DFT results

formula; space group; system; functional; computed band-gap energy [eV]
GdRh5; #191; on the lattice of GdCo5; PBEsol; 0.0
NbO4W; #65; -1.5% uniaxial strain along [010]; LDA; 0.0